## amorphous SiO₂ with 4.1 × 10¹⁴ OH groups/cm², reaction O-H* + O-Y(MeCp)2* → (O)2Y(MeCp)* + MeCpH (later ligand exchange; following O-H* + Y(MeCp)3 → O-Y(MeCp)2* + MeCpH; the grafted Y is bonded to one O and one OH of the surface), lateral cell size 1.45 nm²
HSE06-D3(BJ)//r2SCAN+rVV10 results
remark: one patch of a glass that a learned potential made
computed electronic gap of the thin slab model with its surface states prior to the reaction step: 4.50 eV
E_HOMO − E_vac of the slab before the reaction step: -6.16 eV
energy of the slab's lowest unoccupied state relative to the vacuum level before reaction: -1.66 eV
computed gap between the highest occupied and lowest unoccupied levels of the thin slab at the transition state (surface states included): 4.42 eV
computed post-reaction bandgap of the thin slab with surface states included and any volatile product desorbed: 4.39 eV
energy of the slab's highest occupied state with respect to vacuum after reaction and desorption of any gaseous byproduct: -6.66 eV

## 2×1-reconstructed Si(100) surface with each dimer atom capped by a single hydrogen atom, reaction Si-H* + Ta(NMe2)5 → Si-NMe2* + TaH(NMe2)4 (ligand's swap with surface hydrogen), lateral cell size 1.18 nm²
HSE06-D3(BJ)//r2SCAN+rVV10 results
remark: its k-points omit Γ, so the gap may be too wide
computed electronic gap of the thin slab model with its surface states prior to the reaction step: 2.12 eV
E_HOMO − E_vac of the slab before the reaction step: -5.50 eV
energy of the slab's lowest unoccupied state relative to the vacuum level before reaction: -3.38 eV
computed gap between the highest occupied and lowest unoccupied levels of the thin slab at the transition state (surface states included): 2.00 eV
computed post-reaction bandgap of the thin slab with surface states included and any volatile product desorbed: 2.05 eV
energy of the slab's highest occupied state with respect to vacuum after reaction and desorption of any gaseous byproduct: -5.17 eV

## β-Si₃N₄(0001) surface with 6.0 NH₂/nm² and 6.0 NH/nm², reaction N-H* + AlHMe2 → N-AlMe2* + H2 (first ligand exchange), lateral cell size 1.50 nm²
HSE06-D3(BJ)//r2SCAN+rVV10 results
computed electronic gap of the thin slab model with its surface states prior to the reaction step: 4.14 eV
E_HOMO − E_vac of the slab before the reaction step: -4.86 eV
energy of the slab's lowest unoccupied state relative to the vacuum level before reaction: -0.72 eV
computed gap between the highest occupied and lowest unoccupied levels of the thin slab at the transition state (surface states included): 4.60 eV
computed post-reaction bandgap of the thin slab with surface states included and any volatile product desorbed: 4.14 eV
energy of the slab's highest occupied state with respect to vacuum after reaction and desorption of any gaseous byproduct: -5.02 eV